Crystal; Case; Functional; Remark; Result
freestanding Hf0.5Zr0.5O2 membrane with (100) faces and 4 cation layers, derived from the polar oIII polymorph (Pca2_1); polar c axis, alternating Hf/Zr planes, 2 × (O → 2 F) per 26 Å² surface cell on each side; r2SCAN+rVV10; not checked against measurements; "mean bond length of F bound to 1 cation (at the polarization's positive face) 1.90 Å; mean Bader charge of F bound to 1 cation (at the polarization's positive face) -0.67 e; avg. F bond length (F CN = 2, positive polar face) 2.09 Å; average q_Bader of F bound to 2 cations (P+ face) -0.73 e; avg. O bond length (O CN = 3, positive polar face) 2.12 Å; average q_Bader of O bound to 3 cations (P+ face) -1.33 e"
a free-standing (101) film of 8 cation layers cut from polar orthorhombic (Pca21) HfO2; polar axis c, with 1 HF taken up on each face per 36 Å² cell; r2SCAN+rVV10; not checked against measurements; "mean bond length of F bound to 1 cation (at the polarization's positive face) 1.95 Å; mean Bader charge of F bound to 1 cation (at the polarization's positive face) -0.74 e; avg. O bond length (O CN = 3, positive polar face) 2.11 Å; average q_Bader of O bound to 3 cations (P+ face) -1.30 e; average bond length of OH coordinated to 2 cations on the positively polarized surface 2.17 Å; average Bader charge of OH coordinated to 2 cations on the positively polarized surface -0.68 e"